DFT results

According to DFT-r2SCAN, an In atom (bonded to 5 O at 2.07 to 2.30 Å) (the highest in coupling of 3 such) in amorphous multicomponent oxide with In, Ga and Zn cations in a mole ratio of 3:2:1 (pristine structure from quench run 3) (remark: such values missed their lab check, which had only other elements; a learned potential made the glass) has a ¹¹⁵In C_Q of 247 MHz and an EFG tensor asymmetry of 0.39.

According to HSE06 on r2SCAN geometries, an In atom (with a share of the trapped electrons; neighbours O at 2.13, 2.15, 2.25 and 2.25 Å; nearest metal In at 2.81 Å; 1.94 Å from the defect) at an O vacancy holding one H (charge -1; as H on metal; the missing O was bonded to 3 In and 1 Zn; nearest metals In at 1.9 Å, In at 2.1 Å, In at 2.6 Å, Zn at 2.7 Å and In at 2.9 Å) in amorphous indium-zinc oxide (2:1 In:Zn) (remark: such values missed their lab check, which had only other elements; a learned potential made the glass; it may ionize in a larger cell; metals trap two of the electrons, and in HSE06 such forms are almost never as stable as charge +1) has a ¹¹⁵In C_Q of -207 MHz and an EFG tensor asymmetry of 0.79.

According to HSE06 on r2SCAN geometries, an In atom (bonded to 5 O; 2.92 Å from the defect) at an O vacancy with one H 3.8 Å away (charge -1; as H on metal; the missing O was bonded to 3 In; the metals nearest to the vacant site are In at 1.8 Å, In at 1.9 Å, In at 2.2 Å, In at 3.5 Å and In at 3.5 Å) in non-crystalline In2O3 (remark: such values missed their lab check, which had only other elements; a learned potential made the glass; it may ionize in a larger cell; metals trap two of the electrons, and in HSE06 such forms are almost never as stable as charge +1) has a ¹¹⁵In C_Q of -257 MHz.